First-principles data

Compound, Symmetry, Case, Theory, Volume [Å³/atom]
HfNb5CN5, P3m1, at 8 GPa, PBEsol, 10
trigonal AlBN2, "P3m1, no. 156", at 8 GPa, rev-vdW-DF2, 8